Simulation summary

ScPt8 (I4/mmm)
functional: SevenNet-0 (machine-learned potential)
remark: without LO-TO splitting
highest phonon wavenumber at q = 0 (without LO–TO splitting): 186 cm-1